DFT results

When a neutral oxygen vacancy (V_O) (6-fold site) in a sheet of H₂Cd₂O₃ (28-atom simulation cell, with respect to the elemental phases) is calculated with HSE06 (remark: doubtful: it includes the strain energy of another functional's geometry), the formation energy is 3.21 eV.
We ran r2SCAN on substitutional strontium on the calcium site (Sr_Ca) in Ca₂Pd₃Al₄Ge (calcium palladium aluminum germanide) (space group P4̄m2, no. 115) (1 out of 8) and found that its lattice constant a is 4.248 Å, its lattice constant c is 10.63 Å, its mean distance from the doped site to its 16 nearest neighbours is 3.349 Å and its change in volume per atom is 0.735 %.
We ran HSEsol on the (112̄0) surface plane of In₄GaAsSb₄ (space group R3m, no. 160) (d_slab = 9.0 Å) and found that its computed band gap is 1.24 eV.
We ran r2SCAN on a neutral zinc vacancy (V_Zn) in NiCuZnAl intermetallic (space group P4mm, no. 99) (simulation box of 32 atoms) and found that its mean outward shift of the defect site's first shell of neighbours is -0.033 Å and its largest shift of a host atom is 0.115 Å.
We ran PET-OMAD-S (machine-learned potential) on a neutral silicon vacancy (V_Si) (site 4 of 6) in Si₆GeSn₅ (space group Cm, no. 8) (36-atom simulation cell, with respect to the elemental phases) and found that its formation energy is 0.56 eV.
We ran HSE06 on a neutral Bi interstitial in Ca8AuBi5 (space group I-4) (28-atom cell) and found that its computed widest gap near the Fermi level is 0.687 eV and its computed gap between filled and empty levels is 0.000 eV.
We ran GFN1-xTB (tight binding) on a neutral sulfur antisite on the selenium site (S_Se) (next to 3 Pt) in SnPt₃S₄Se₄ (space group P3̄m1, no. 164) (simulation box of 36 atoms) and found that its computed gap between filled and empty levels is 0.116 eV.
We ran HSE06 on K₂NaGa₃Te₆ (potassium sodium gallium telluride) (space group C2/m, no. 12) (remark: doubtful) and found that its computed band gap is 0.28 eV.